Calculated properties

a-InGaZnO<sub>4</sub> obtained at a quenching rate of 270 K ps⁻¹, O atom (bonded to 2 In and 1 Ga at 1.89 to 2.19 Å), non-defective cell, melt-quench realization 4
functional: LAK on r2SCAN geometries
remark: such values missed their lab check; a learned potential made the glass
¹⁷O C_Q: 4.53 MHz

In-Ga-Zn oxide (amorphous, 2:2:1 metal atomic ratio), O atom (bonded to 3 In and 1 Zn at 2.00 to 2.22 Å), non-defective cell, melt-quench realization 7
functional: r2SCAN meta-GGA
remark: such values missed their lab check; a learned potential made the glass
¹⁷O C_Q: -1.82 MHz
EFG asymmetry parameter η: 0.29

In-Ga-Zn oxide (amorphous, 2:1:1 metal atomic ratio), O atom (bonded to 3 Ga; to 2 Ga and 1 Zn without the defect; 2.82 Å from the defect) at interstitial H (charge +1; as a hydroxyl; nearest metals Ga at 2.3 Å, In at 2.4 Å, Ga at 2.5 Å, Ga at 2.8 Å and In at 3.0 Å)
functional: r2SCAN meta-GGA
remark: such values missed their lab check; a learned potential made the glass
¹⁷O C_Q: 4.92 MHz
EFG asymmetry parameter η: 0.12

In-Ga-Zn oxide (amorphous, 4:2:3 metal atomic ratio), O atom (bonded to 3 In and 1 Zn; 3.35 Å from the defect) at interstitial H (charge -1; as a hydroxyl; nearest metals In at 2.6 Å, In at 2.8 Å, Zn at 2.8 Å, In at 2.9 Å and Zn at 3.0 Å)
functional: r2SCAN meta-GGA
remark: such values missed their lab check; a learned potential made the glass; it may ionize in a larger cell; metals trap two of the electrons, and in HSE06 such forms are almost never as stable as charge +1
¹⁷O C_Q: 2.61 MHz
EFG asymmetry parameter η: 0.52